Calculations on monoclinic ZrO2, space group P21/c, doped with scandium (6.25% of cation sites) and containing 1.56% compensating oxygen vacancies (polar-phase (001) in-plane lattice, ε_∥ = -2%, this phase in its lowest-energy epitaxial orientation, single quasirandom Zr30Sc2O63 supercell) with PBEsol (remark: not checked against measurements) yield a calculated bandgap (counting any defect levels) of 3.5 eV.
With HSE06 on r2SCAN+rVV10 geometries, we obtain for polar orthorhombic (Pca2_1) ZrO2, Gd on 6.25% of cation sites, Ge on 3.12% of cation sites, compensating O vacancies on 1.56% of O sites (no applied stress, Zr29Gd2GeO63 quasirandom supercell (one configuration), homogeneous reversal via polar-spacer layer interchange) (remark: 4f levels left out) a calculated bandgap (at the transition state) of 5.2 eV.
With HSE06, we obtain for P21/c monoclinic Hf0.5Zr0.5O2 with 12.5% Y and 6.25% Ce cation-site substitution and 3.12% compensating O-site vacancies (fully relaxed Hf13Zr13Y4Ce2O62 supercell, one special quasi-random structure) (remark: not checked against measurements; the monoclinic phase is strongly distorted) a calculated bandgap (counting any defect levels) of 3.9 eV.
Calculations on rutile TiO2 with 1 Ti replaced by Ga and 1 by V in a supercell of 8 formula units (minimum-energy configuration among those examined, symmetry P1, at zero applied stress) with DD-PBE0 on r2SCAN+rVV10 geometries (remark: not checked against measurements) yield a calculated bandgap of 2.9 eV.
With PBEsol, we obtain for monoclinic Hf0.5Zr0.5O2, space group P21/c, doped with magnesium (3.12% of cation sites) and containing 1.56% compensating oxygen vacancies (polar-phase (001) in-plane lattice, ε_∥ = -1%, this phase in its lowest-energy epitaxial orientation, single quasirandom Zr16Hf15MgO63 supercell) (remark: not checked against measurements) a calculated bandgap (counting any defect levels) of 3.8 eV.
With HSE06 on r2SCAN+rVV10 geometries, we obtain for a 5-layer stack of BN in Ab Ca Ac Ba Ab stacking (registry given bottom first, anions in caps) (remark: not checked against measurements) a calculated bandgap of 5.5 eV.
Calculations on the anatase polymorph of TiO2 with 2 Zn and 4 Ta incorporated substitutionally at Ti sites for every 12 formula units (lowest-energy configuration found, relaxed to zero stress, space group P-1) with DD-PBE0 on r2SCAN+rVV10 geometries (remark: not checked against measurements) yield a calculated bandgap of 4.2 eV.
With rev-vdW-DF2, we obtain for a 5-layer stack of WS2 in AbA BcB CaC AcA BaB stacking (registry given bottom first, anions in caps) (remark: not checked against measurements) a calculated bandgap of 1.1 eV.